When In2LaMg2Zn2 [R-3m, No. 166] is calculated with r2SCAN, the Mg NQCC (absolute value) is 3.27 MHz, the maximum magnesium nuclear quadrupole resonance (NQR) frequency is 0.981 MHz, the principal component of the electric field gradient at the zinc site is 6.77 ×10²¹ V/m², the asymmetry parameter of the electric field gradient at Zn is 0.00, the Zn NQCC (absolute value) is 20.0 MHz and the maximum zinc nuclear quadrupole resonance (NQR) frequency is 5.99 MHz.
We ran r2SCAN on Ba3ScTa2O9 [P-3m1] and found that its Ta NQCC (absolute value) is 84.4 MHz and its maximum tantalum nuclear quadrupole resonance (NQR) frequency is 18.1 MHz.
We ran r2SCAN on Al5CuPdSr [Imm2, No. 44] and found that its Cu NQCC (absolute value) is 2.52 MHz and its maximum copper nuclear quadrupole resonance (NQR) frequency is 1.27 MHz.
We ran r²SCAN+U on AcMo(BO3)2 [R-3] and found that its O NQCC (absolute value) is 3.80 MHz and its maximum oxygen nuclear quadrupole resonance (NQR) frequency is 1.02 MHz.
We ran r2SCAN on AlAu11La [C2/m, No. 12] and found that its Al NQCC (absolute value) is 7.73 MHz and its maximum aluminum nuclear quadrupole resonance (NQR) frequency is 2.32 MHz.
We ran r2SCAN on Cu6Ga [R-3, No. 148] and found that its Ga NQCC (absolute value) is 9.32 MHz and its maximum gallium nuclear quadrupole resonance (NQR) frequency is 4.66 MHz.
When Mn(BH4)2 [I41/acd] is calculated with r2SCAN, the B NQCC (absolute value) is 0.398 MHz and the maximum boron nuclear quadrupole resonance (NQR) frequency is 0.199 MHz.
When CeNORb [R3m, No. 160] is calculated with r2SCAN, the N NQCC (absolute value) is 0.750 MHz and the maximum nitrogen nuclear quadrupole resonance (NQR) frequency is 0.562 MHz.
When MgNiO3 [Pnma, No. 62] is calculated with r²SCAN+U, the Ni NQCC (absolute value) is 8.01 MHz and the maximum nickel nuclear quadrupole resonance (NQR) frequency is 4.55 MHz.
When C4H4ClNOS [P2_1/c, No. 14] is calculated with r²SCAN+rVV10, the N NQCC (absolute value) is 4.85 MHz, the maximum nitrogen nuclear quadrupole resonance (NQR) frequency is 4.15 MHz, the principal component of the electric field gradient at the sulfur site is 24.9 ×10²¹ V/m², the asymmetry parameter of the electric field gradient at S is 1, the S NQCC (absolute value) is 41.8 MHz and the maximum sulfur nuclear quadrupole resonance (NQR) frequency is 24.1 MHz.
When MoPd2Pt3 [Cmmm] is calculated with r2SCAN, the Pd NQCC (absolute value) is 72.2 MHz and the maximum palladium nuclear quadrupole resonance (NQR) frequency is 20.6 MHz.
We ran r2SCAN on As3GeSc8Te4 [R-3m, No. 166] and found that its As NQCC (absolute value) is 2.16 MHz and its maximum arsenic nuclear quadrupole resonance (NQR) frequency is 1.10 MHz.